Computed values

Within r²SCAN, NaZn2BeGaSe5 (space group P212121) is found to have a bulk modulus B0 of 51 GPa.

Within r²SCAN, NaSr2YRu4Si4 (space group P4/mmm) is found to have a bulk modulus B0 of 45 GPa.

Within r²SCAN, TiV47Ga15BC16 (space group P1) is found to have a bulk modulus B0 of 198 GPa.

CsY4Bi3Te2 (space group R-3m) was studied in r²SCAN+rVV10, where its bulk modulus B0 equals 45 GPa.